Q: What does rVV10 give for C$_{4}$H$_{5}$ClN$_{2}$O$_{4}$ [P2$_{1}$/c] (at 6 GPa) (remark: doubtful)?
A: The directionally averaged hole effective mass (harmonic mean) is 4.876 m0.

Task: estimate the optB88-vdW result for the molybdenum titanium telluride Mo$_{2}$TiTe$_{6}$ [C2/m] (remark: doubtful: it includes the strain energy of another functional's geometry).
Answer: E$_{form}$ -0.31 eV per atom

Q: What does HSE06 give for Al2LaSi2 [P4/mmm]?
A: The calculated band gap E$_{g}$ is 0.00 eV.

Q: What does PBEsol+DMFT give for IrCo$_{4}$Ni$_{3}$ intermetallic [P3m1]?
A: The max. long-lived d moment (PM state) is 0.957 μB, the largest instantaneous d-shell moment m$_{inst}$ is 1.674 μB and the quasiparticle mass renormalization is 2.252.